Computed values

TiSi (space group Pnma), Rh on Si's site by optB86b-vdW on r2SCAN geometries (remark: not checked against measurements) => defect formation energy of dissolved Rh, chemical potentials fixed by bulk Rh and bulk Si 0.99 eV